First-principles data

Task: estimate the scalar-relativistic LDA result for the isolated neutral He–Na diatomic system (lowest electronic state found, head-on collision, vs. center-of-mass energy) (remark: not checked against measurements).
Answer: classical turning point at 1 eV 1.541 angstrom, classical turning point at 3 eV 1.271 angstrom, classical turning point at 10 eV 0.997 angstrom, classical turning point at 30 eV 0.746 angstrom, classical turning point at 100 eV 0.4507 angstrom and classical turning point at 300 eV 0.2721 angstrom

Task: estimate the ωB97M-V//ωB97X-D3(BJ) result for the gas-phase reaction Mo(MeCp)(CO)(NO) + SiH3OH → MoH(OSiH3)(MeCp)(CO)(NO) (second reactant: a molecular model of a lone silanol, in its smallest model; surface modeled: silica) (remark: not checked against measurements).
Answer: ΔH_rxn at 298 K -111.5 kJ/mol, reaction Gibbs free energy (T = 100 °C, p = 1 bar) -44.1 kJ/mol, reaction Gibbs free energy (T = 200 °C, p = 1 bar) -25.2 kJ/mol, reaction Gibbs free energy (T = 300 °C, p = 1 bar) -6.5 kJ/mol and reaction Gibbs free energy (T = 400 °C, p = 1 bar) 12.2 kJ/mol

Task: estimate the r²SCAN ΔSCF on r²SCAN+rVV10 geometries result for a Cl atom (bonded to O of the surface) of reacted Cl2 (split into Cl (on O) and Cl (on Zr)) on bare (-111) surface of monoclinic ZrO2 (adsorbed at an areal density of 0.75/nm²) (remark: not checked against measurements; other products may be lower; less sure, as electrons probably drifted into a level that the hole pulls down).
Answer: Cl 2p3/2 CLS vs. Cl-bonded Cl in gas-phase Cl2 -2.26 eV and screening contribution to the Cl 2p3/2 binding energy shift vs. Cl bonded to Cl in gaseous Cl2 -1.98 eV

Q: What does rev-vdW-DF2 give for the reaction CH3OH* → CH3* + OH* on Al-terminated γ-TiAl(110) (remark: this method missed its lab check; the program warned about an electronic state)?
A: The Ea from the adsorbed reactant is 1.07 eV and the TS energy vs. gas-phase reactant is 0.35 eV.

Task: estimate the PBE0-D3(BJ)//ωB97X-D3(BJ) result for the gas-phase ion-pair formation e⁻ + Mo(O)EtCl → MoEtCl⁺ + O⁻ + e⁻ (remark: not checked against measurements; a ground state's spin is unsure).
Answer: thermodynamic threshold (T = 0 K) 12.26 eV

Task: estimate the harmonic transition-state theory on RPBE//rev-vdW-DF2 result for the Langmuir–Hinshelwood step Al(N(CH3)2)2* + RuCl4* → Al(N(CH3)2)2Cl* + RuCl3* on the Al-terminated RuAl(100) slab (remark: a bond is so stretched that an adsorbate may be little more than its pieces; close to its periodic image, so may depend on the cell's size).
Answer: log10 kb (s⁻¹ per site, unit coverages) at 300 °C 1.9

Q: What does r²SCAN ΔSCF on HSE06 geometries give for an O atom (bonded to 1 Si at 1.69 Å and 2 Hf at 2.12 Å; 2.8 Å from the defect's centre; 0.1 Å into the monoclinic HfO2 from the interface) at interstitial H (charge -1; 2.3 Å into the amorphous SiO2 from the interface) in a stack of m-HfO2(001) on a-SiO2 (remark: atoms' shifts narrowly missed their lab check; one small model of the interface; includes a wider rearrangement of the stack; atoms move off their sites)?
A: The O 1s BE shift vs. the mean BE inside defect-free m-HfO2 is 0.52 eV.

Q: What does GGA-PBEsol give for wurtzite AlN with Sr on 25% of the cation sites and Hf on 25% of the cation sites (stress-free, one quasi-random Al24Sr12Hf12N48 cell, single domain) (remark: not checked against measurements)?
A: The elastic tensor component C11 is 197 GPa, the elastic tensor component C12 is 108 GPa, the elastic tensor component C13 is 102 GPa, the elastic tensor component C33 is 142 GPa and the elastic tensor component C44 is 61 GPa.

Task: estimate the r2SCAN meta-GGA result for Fe on Si's site in 3C-SiC in F-43m.
Answer: unpaired electron number in the q = +2 state 2, unpaired electron number in the q = -1 state 5, μ_Fe in the PAW sphere at defect charge state q = +2 2.03 μB and μ_Fe in the PAW sphere at defect charge state q = -1 3.63 μB

Q: What does HSE06 on r²SCAN+rVV10 geometries give for Al0.83Sc0.17N:Gd (12.5 cat%), layered hexagonal structure with the layers fixed flat (stress-free, Al34Sc8Gd6N48 SQS supercell, one configuration) (remark: this method missed its lab check; 4f levels left out)?
A: The calculated energy band gap (counting any defect levels) is 2.68 eV.

Task: estimate the r²SCAN+rVV10//rev-vdW-DF2 result for SiH3OC(CH3)(CHC(CH3)(O)) on Mo(110) (remark: the same calculation in rev-vdW-DF2 missed its lab check on binding energies; a lower, chelated state may have been missed; some starts fell apart, so it may be short-lived).
Answer: free energy of adsorption with harmonic vibrational contributions at 200 °C and 10 Pa -3.41 eV, free energy of adsorption with harmonic vibrational contributions at 300 °C and 10 Pa -3.09 eV and free energy of adsorption with harmonic vibrational contributions at 400 °C and 10 Pa -2.77 eV

Task: estimate the r2SCAN meta-GGA result for As-site O in zinc blende aluminium arsenide in F-43m (net charge +1 e) (remark: such values missed their lab check, which had only other elements).
Answer: initial-state EB(defective) − EB(pristine) for Al 2p, averaged over 3 atoms 1.9 Å from the defect center 1.06 eV, initial-state Al 2p BE shift vs. pristine bulk (one atom, 3.6 Å from defect center) 0.95 eV and initial-state EB(defective) − EB(pristine) for Al 2p, averaged over 2 atoms 4.3 Å from the defect center 0.14 eV